Computed values

crystal & symmetry & system & functional & remark & equilibrium activation energy for diffusion by the V vacancy mechanism, relative to its most stable site (V-rich limit) [eV] & equilibrium activation energy for diffusion by the V vacancy mechanism, relative to its most stable site (N-rich limit) [eV] \\
\hline
VN & P$\bar{6}$m2, No. 187 & cobalt impurity atoms dissolved, Δμ$_{i}$ ≤ 0 and vacancy E$_{f}$ ≥ 0 as the only bounds on the rich limits, no limits from other compounds & optB86b-vdW on r²SCAN geometries & the same calculation in r2SCAN missed its lab check & 6.71 & 3.98 \\